InTiPt6 (space group P4/mmm, tetragonal) by PET-MAD-S 1.6 (machine-learned potential) → formation energy per atom -0.7 eV atom⁻¹
B7N5P2 (space group R3m, rhombohedral) by PET-OMat-S (machine-learned potential) → formation energy per atom -0.6 eV atom⁻¹
CsKO8BrCl (space group R3m, rhombohedral) by DFT (LDA) → formation energy per atom -0.8 eV atom⁻¹
Mo4Te5S3 (space group Cm, monoclinic) by DFT-r2SCAN (remark: doubtful: it includes the strain energy of another functional's geometry) → formation energy per atom -0.5 eV atom⁻¹